Compound	Space group	Method	Calculated energy gap [eV]
VLiOS	No. 156	HSE06	0.00